ZnInGaO4 in R3m, P on Zn's site, ordered model, charge +3, no free-carrier scattering, 1e20 defects/cm³, averaged over directions by r²SCAN + T-matrix and Boltzmann transport (remark: this method missed its lab check on dopants that give free carriers; the defect's scattering is probably a little low; the real, disordered material conducts heat much less well) => κL (300 K, defect IFC perturbation only) 16.5 W/mK
Ru(0001) (clean surface), reaction [C4H11O3P]* + Ru(dmbd)(CO)3 → [C4H11O3P]Ru(dmbd)(CO)2* + CO (Ru(dmbd)(CO)3 = tricarbonyl(2,3-dimethylbutadiene)ruthenium) at a full inhibitor layer of butylphosphonic acid (bound by BuPO3H2 → PC4H10O3* + ½ H2; 5.7 per nm²), 1.57 nm² supercell, gas pressure 10 Pa by transition-state theory on r²SCAN+rVV10 (remark: not checked against measurements; from a constrained structure, not a true saddle; the final products' energy is unknown; the reference layer relaxed to a lower form; with estimated vibrations) => log10(net TOF / s⁻¹) at 150 °C, without competing reactions -81.1, log10(net TOF / s⁻¹) at 250 °C, without competing reactions -66.2, log10(net TOF / s⁻¹) at 350 °C, without competing reactions -56.0
non-crystalline SiO2 with 4.1 surface OH groups per square nanometer, reaction [C4H10O2Si]H* + Hf(NMe2)4 → [C4H10O2Si]Hf(NMe2)3* + HNMe2 (Hf(NMe2)4 = tetrakis(dimethylamido)hafnium) at a full inhibitor layer of butyltrihydroxysilane (bound by Si(nBu)(OH)3 + H* → SiC4H11O2* + H2O; 2.8 per nm²), less one molecule per cell,, 1.45 nm² surface unit cell by HSE06-D3(BJ)//r²SCAN+rVV10 (remark: not checked against measurements; from a constrained structure, not a true saddle; one patch of a glass that a learned potential made; the slab has a lower form) => apparent barrier (transition state vs. separated reactants) -1.06 eV, activation barrier from the adsorbed state -0.03 eV